LDA gives C$_{4}$Hf$_{3}$Nb [#47] (remark: doubtful: it includes the strain energy of another functional's geometry) an energy of formation of -0.98 eV per atom.
r²SCAN-L gives H$_{3}$MoW$_{2}$ [#63] an energy of formation of 0.11 eV per atom.
PBEsol predicts that Al$_{4}$Pt$_{2}$Rh [#166] has an energy of formation of -1.04 eV per atom.
PBEsol gives CaK$_{2}$Mg$_{2}$Te$_{4}$ [#12] an energy of formation of -1.12 eV per atom.